Computed values

When ZnHg₂Cd₂Se₂S₃ (Cm) is calculated with hybrid DFT (HSE06), the Cd₂Hg₂ZnS₅–Cd₂Hg₂ZnSe₅ mixing energy (Cm endmembers as reference) is -0.819 meV/atom.